Simulation summary

cesium strontium bromide in R3c, rhombohedral, (11-20) facet, film thickness 12.5 Å | SCAN+rVV10 (remark: doubtful: it includes the strain energy of another functional's geometry) | surface energy 0.3 J m-2
Ta2NbMo8 in C2/m, (001) surface, 13.7 Å film | r2SCAN+SOC | vacuum work function 3.7 eV
Ta-Ir compound Ta3Ir5 in Cmmm, orthorhombic, neutral Ir vacancy defect (site 3 of 3), supercell of 32 atoms, under iridium-rich conditions | r²SCAN | formation energy E_f 2.8 eV
Ca3In3Sn2 in Cmcm, (001) surface, 16.3 Å film | HISS | density of electronic states g(E) within roughly 0.2 eV on either side of the Fermi level 0.360 states/eV per atom
Ca-Au-Ag-Al compound CaAu2AgAl2 in P-3m1, trigonal, (11-20) facet, film thickness 6.6 Å | r²SCAN | surface energy 1.1 J m-2
CaMnAsH in P4/nmm, tetragonal | DFT-LDA (remark: doubtful: it includes the strain energy of another functional's geometry) | E_f -0.7 eV/atom
Ba2Ti3Se8 in C2/m, (110) surface, 19.8 Å film | sX-LDA | E_vac − E_VBM 5.1 eV
CaZn4Ge3 (calcium zinc germanide) in P4/mmm, tetragonal, Ga-for-Ge substitution (5-fold site), 1 out of 12 | HISS | density of electronic states g(E) within roughly 0.4 eV on either side of the Fermi level 0.132 states/eV per atom
ZnTa2O6 in P42/mnm, Mn substituting for Ta, 1 in 8 | HSE (remark: doubtful: the moment doesn't fit the electron count, so bands are partly filled on this k-mesh) | computed largest spacing between adjacent energy levels near the Fermi level 2.564 eV | computed energy gap between occupied and unoccupied states 0.000 eV | M_tot per cell 2.25 Bohr magnetons | highest spin moment of any atom 2.980 Bohr magnetons [measured: undoped ZnTa2O6 (Pbcn): band gap 4.36 eV]
MgZn2S2Te in Imm2, orthorhombic, (100) facet, film thickness 10.0 Å | HSE | computed minimum direct band gap 2.543 eV
W2AgCuAl8 in P312 | r2SCAN+SOC | density of electronic states g(E) within roughly 0.4 eV on either side of the Fermi level 0.459 states/eV per atom
Ca2MnSnSe4 in P2/m, neutral Sn-on-Se antisite (next to 3 Ca, 1 Mn and 2 Sn), 32-atom cell, from the pure elements | r2SCAN+rVV10 | formation energy E_f 3.9 eV